{"formula": "ordered CuIn₀.₅Al₀.₅Te₂", "sg": "I4̄2m", "xc": "r²SCAN+rVV10", "mean electron effective mass [m_e]": 0.20}
{"formula": "BaLa₂Se₄", "sg": "Cmcm", "xc": "r²SCAN+rVV10", "mean electron effective mass [m_e]": 0.63}
{"formula": "CsLiPaTe₃", "sg": "P2₁/m", "xc": "r²SCAN+rVV10", "mean electron effective mass [m_e]": 25.00}
{"formula": "Y₂AgAuSe₄", "sg": "P6̄m2", "xc": "r²SCAN+rVV10", "mean electron effective mass [m_e]": 0.49}